DFT results

Q: What does EAM (force field) give for CoCu7 (P2/m)?
A: The G_VRH is 51.20 GPa, the modulus of elasticity (Hill average) is 136.3 GPa, the polycrystalline Poisson's ratio ν (Hill average) is 0.331, the vL (polycrystal) is 4.772 km/s, the transverse elastic wave velocity in the polycrystal is 2.397 km/s and the θD from the mean sound velocity is 352.2 K.

Q: What does PET-OMat-S (machine-learned potential) give for Co3Cu (P6_3/mmc)?
A: The G_VRH is 85.49 GPa, the modulus of elasticity (Hill average) is 223.2 GPa, the elastic constant C11 is 311.1 GPa, the elastic constant C12 is 145.9 GPa, the elastic constant C13 is 110.2 GPa and the elastic constant C33 is 367.9 GPa.

Q: What does MACE-MPA-0 (machine-learned potential) give for Y3Li4Ge4 (Immm)?
A: The G_VRH is 43.52 GPa, the modulus of elasticity (Hill average) is 105.8 GPa, the polycrystalline Poisson's ratio ν (Hill average) is 0.216, the vL (polycrystal) is 5.114 km/s, the transverse elastic wave velocity in the polycrystal is 3.079 km/s and the θD from the mean sound velocity is 378.3 K.

Q: What does AM05 give for MgCd2ZnSe4 (P-42m)?
A: The G_VRH is 16.12 GPa, the modulus of elasticity (Hill average) is 43.84 GPa, the elastic constant C11 is 64.78 GPa, the elastic constant C12 is 45.98 GPa and the elastic constant C13 is 45.97 GPa.

Task: estimate the EAM (force field) result for PdCu (Pmmn).
Answer: G_VRH 36.44 GPa, modulus of elasticity (Hill average) 101.3 GPa, polycrystalline Poisson's ratio ν (Hill average) 0.390, vL (polycrystal) 4.402 km/s, transverse elastic wave velocity in the polycrystal 1.868 km/s and θD from the mean sound velocity 263.9 K

Task: estimate the PET-OMAD-S (machine-learned potential) result for La2PdAs2 (P6_3/mmc).
Answer: G_VRH 29.63 GPa, modulus of elasticity (Hill average) 79.02 GPa, elastic constant C11 127.4 GPa, elastic constant C12 78.60 GPa, elastic constant C13 59.85 GPa and elastic constant C33 85.65 GPa

Task: estimate the MACE-MPA-0 (machine-learned potential) result for NaBiPb2O6 (C2/m).
Answer: G_VRH 25.24 GPa, modulus of elasticity (Hill average) 65.42 GPa, polycrystalline Poisson's ratio ν (Hill average) 0.296, vL (polycrystal) 3.489 km/s, transverse elastic wave velocity in the polycrystal 1.878 km/s and θD from the mean sound velocity 241.7 K

Task: estimate the PBEsol result for RbZn2Cl5 (C2).
Answer: G_VRH 4.32 GPa, modulus of elasticity (Hill average) 11.08 GPa, polycrystalline Poisson's ratio ν (Hill average) 0.282, vL (polycrystal) 2.192 km/s and transverse elastic wave velocity in the polycrystal 1.208 km/s

Task: estimate the PET-OMat-S (machine-learned potential) result for MnCu4Hg5 (P4/mmm).
Answer: G_VRH 20.20 GPa, modulus of elasticity (Hill average) 56.20 GPa, elastic constant C11 95.44 GPa, elastic constant C12 80.04 GPa, elastic constant C13 81.52 GPa and elastic constant C33 97.06 GPa

Q: What does r2SCAN give for MgNbRuAl (F-43m)?
A: The G_VRH is 75.36 GPa, the modulus of elasticity (Hill average) is 196.3 GPa, the elastic constant C11 is 223.0 GPa, the elastic constant C12 is 137.3 GPa and the elastic constant C44 is 110.0 GPa.

Q: What does r2SCAN give for Cs2SnCl5Br (I4mm)?
A: The G_VRH is 6.60 GPa, the modulus of elasticity (Hill average) is 16.71 GPa, the elastic constant C11 is 21.53 GPa, the elastic constant C12 is 5.59 GPa and the elastic constant C13 is 8.74 GPa.

Q: What does SevenNet-0+D3(BJ) (machine-learned potential) give for GaSeF (C2/m) (remark: doubtful: the cell is unstable against strain in DFT)?
A: The G_VRH is 9.30 GPa, the modulus of elasticity (Hill average) is 23.79 GPa and the polycrystalline Poisson's ratio ν (Hill average) is 0.278.

Q: What does SevenNet-0 (machine-learned potential) give for SrMg4Ge3 (P4/mmm)?
A: The G_VRH is 18.80 GPa, the modulus of elasticity (Hill average) is 49.77 GPa, the elastic constant C11 is 77.30 GPa, the elastic constant C12 is 26.83 GPa, the elastic constant C13 is 35.32 GPa and the elastic constant C33 is 74.55 GPa.

Task: estimate the MACE-MPA-0 (machine-learned potential) result for Cu2HgSiSeTe3 (Cm).
Answer: G_VRH 19.17 GPa, modulus of elasticity (Hill average) 50.56 GPa, polycrystalline Poisson's ratio ν (Hill average) 0.319, vL (polycrystal) 3.427 km/s, transverse elastic wave velocity in the polycrystal 1.768 km/s and θD from the mean sound velocity 194.8 K

Q: What does SevenNet-l3i5 (machine-learned potential) give for Ba2NiWO6 (Fm-3m)?
A: The G_VRH is 65.17 GPa, the modulus of elasticity (Hill average) is 168.6 GPa, the elastic constant C11 is 205.9 GPa, the elastic constant C12 is 101.3 GPa, the elastic constant C44 is 75.51 GPa and the polycrystalline Poisson's ratio ν (Hill average) is 0.294.

Q: What does MACE-MPA-0 (machine-learned potential) give for PdPtGe (P6_3mc)?
A: The G_VRH is 44.20 GPa, the modulus of elasticity (Hill average) is 120.9 GPa, the elastic constant C11 is 231.5 GPa, the elastic constant C12 is 142.4 GPa, the elastic constant C13 is 126.8 GPa and the elastic constant C33 is 157.6 GPa.